First-principles data

- lithium scandium yttrium selenide Li₂ScYSe₄ (space group P2/m): r²SCAN+D3(BJ) hole eff. mass (directional harmonic avg.) 0.623 m₀
- BaGa₂Se₂Te₂ (space group Cccm): vdW-DF3-opt1 hole eff. mass (directional harmonic avg.) 0.648 m₀
- Li₂Ta₂SeS₃ (space group P3m1): AM05 hole eff. mass (directional harmonic avg.) 0.641 m₀
- Sn2Pb3SeTe4 (space group R3m): rVV10 (remark: doubtful) hole eff. mass (directional harmonic avg.) 0.097 m₀
- strontium scandium oxide Sr₃Sc₂O₆ (space group I4/mmm): r²SCAN+rVV10 hole eff. mass (directional harmonic avg.) 1.289 m₀
- cesium rubidium arsenide CsRb₂As (space group Fm-3m): PBEsol+D3(BJ) hole eff. mass (directional harmonic avg.) 0.703 m₀, shear modulus (VRH average) 9.89 GPa, Hill-averaged Young's modulus 25.03 GPa, elastic tensor component C11 24.08 GPa, elastic tensor component C12 14.63 GPa
- BaGe₂O₃ (space group Imma): HLE16 hole eff. mass (directional harmonic avg.) 0.789 m₀
- NaLiNb2O4 (space group P-6m2), 2 + 2 superlattice: r²SCAN hole eff. mass (directional harmonic avg.) 0.672 m₀
- indium aluminum phosphide InAl₄P₅ (space group Imm2): r²SCAN hole eff. mass (directional harmonic avg.) 0.467 m₀
- Cd2Be4S3Se3 (space group P3m1): GGA-PBEsol hole eff. mass (directional harmonic avg.) 0.619 m₀, shear modulus (VRH average) 34.69 GPa, Hill-averaged Young's modulus 89.60 GPa, elastic tensor component C11 111.8 GPa, elastic tensor component C12 45.20 GPa
- magnesium cadmium mercury selenide MgCd₂HgSe₄ (space group I-42m): OFR2 hole eff. mass (directional harmonic avg.) 0.240 m₀
- Li₂YAlSe₂S₂ (space group C2): r²SCAN hole eff. mass (directional harmonic avg.) 1.383 m₀